Task: estimate the HSE06 result for hexagonal Ba(ClO4)2·3H2O (10-12) [P63/m] (terminated by O (out of OH2) over OH (out of ClO3H), ClO2 (out of ClO3H), O, 2 O, 2 H (out of OH2) and Cl, from the bulk band edges).
Answer: ionization potential 9.41 eV